First-principles data

formula & system & theory & remark & bond dissociation energy at 0 K [eV] \\
\hline
the gas-phase dissociation BH2(OMe) → BH2 + OCH3 & - & ωB97M-V//ωB97X-D3(BJ) & not checked against measurements & 6.01 \\
gas-phase dissociation SiF2(NEtMe) → SiF(NEtMe) + F & - & r2SCAN-D4//ωB97X-D3(BJ) & not checked against measurements & 4.72 \\
gas-phase dissociation ZnCl(acac) → ZnCl + acac & acac: acetylacetonato & r2SCAN-D4//ωB97X-D3(BJ) & not checked against measurements & 4.07 \\
removal of one chlorine atom from an isolated TaCl5(OH2) molecule to leave TaCl4(OH2) & - & PBE0-D3(BJ)//ωB97X-D3(BJ) & not checked against measurements & 3.67 \\